Simulation summary

Formula	Space group	Case	Method	Mean nearest-neighbour (NN) spacing [Å]	Minimum distance from Ta to its nearest neighbors [Å]	Longest Ta–X distance (X = first-shell neighbor) [Å]
orthorhombic TaMoN$_2$	Imm2	ε = +2.4% along [010], all other strain components zero	DFT-PBEsol	2.203	2.198	2.229